1. tetragonal KAuCl₄ (I4/mcm): PW91 (remark: doubtful) directionally averaged hole effective mass (harmonic mean) 2.970 m_0
2. wurtzite GeC (P6₃mc), Al(Ge) center, site fraction 1/24: PBE cell length a 3.248 Å, unit-cell parameter c 5.350 Å, ⟨d⟩ from the doped site to its 4 NNs 2.015 Å, ΔV/V (per-atom volumes) 0.046 %
3. InGaAl2O6 (Cm): PBEsol formation energy per atom -2.37 eV atom⁻¹
4. monoclinic BiSb₃S₃Te₃ (Cm), neutral Vac(S) center (next to 2 Bi), relative to the pure elements, supercell of 30 atoms: PBE+D3(BJ) defect formation energy 1.40 eV